Crystal  System  Method  Magnetization M [μB per atom]
Co3PtNi2  (100) thin film, film thickness ~11 Å, plane indexed on the ordered lattice, Cu replacing the outermost Ni atoms  BEEF-vdW  1.1